{"formula": "Sr4CdCuP2As2", "sg": "Cm", "xc": "BEEF-vdW", "remark": "doubtful: it includes the strain energy of another functional's geometry", "energy of mixing from Sr2CuPAs and Sr2CdPAs in the Cmc21 structure [meV/atom]": 8.148}